Simulation summary

## pristine CoSi₂(111) terminated by a complete Si–Co–Si triple layer, C atom (bonded to 3 H and C) of intact adsorbed EtCOOH, at a coverage of 0.91/nm²
RPBE ΔSCF on r2SCAN+rVV10 geometries results
remark: its lab check passed, but had no case like this; at best metastable, as a reacted form is lower; the hole is probably overscreened in this small cell; a charge-transfer final state, so the main line may lie higher
EB(C 1s) (EF = 0, calibrated to one experimental line): 285.76 eV

## BN_ads → B_ads + N_ads on tetragonal-phase MoSi₂(112), Si-terminated
RPBE//rev-vdW-DF2 results
remark: not checked against measurements; the surface itself rearranges; an adsorbed atom has sunk below the surface
reaction energy with each species adsorbed separately: -0.05 eV

## gas-phase reaction Ni(thd)2 → Ni(thd) + thd, thd: 2,2,6,6-tetramethyl-3,5-heptanedionato
ωB97M(2)//PBE0-D3(BJ) results
remark: not checked against measurements; a ground state's spin is unsure
ΔH_diss(298 K) of the bond: 396.9 kJ mol⁻¹

## wurtzite CdS in P6₃mc, No. 186, Mgᵢ, using elemental reference phases for the atomic chemical potentials
r2SCAN+rVV10 with HSE06 band edges results
remark: a lower state may be missing; not checked against measurements
ΔHf (EF = E_VBM + Eg/2): -1.07 eV
thermodynamically stable charge state at EF = E_VBM + Eg/2: 2 e